Simulation summary

gaseous SeMePh⁻, doublet, in loosely held pieces, anion of: methyl(phenyl)selenium by ωB97X-D3(BJ) (remark: the ion is at best metastable) => d_min(Se–C) 1.888 angstrom